Calculated properties

Within HSE12s, monoclinic ordered Ta5Si0.5Ge0.5 (space group C2/m) is found to have a calculated bandgap energy of 0.0 eV.

tetragonal MgAg5Ca (space group I-4m2) was studied in LAK, where its formation enthalpy equals -0.1 eV per atom.

Within HSE06+D3(BJ), monoclinic NiPdTe4 (space group P2/m) is found to have a cell volume per atom of 22 Å³/atom.

monoclinic AuCu2Pt6La3 (space group C2/m) was studied in r²SCAN, where its formation enthalpy equals -0.7 eV per atom.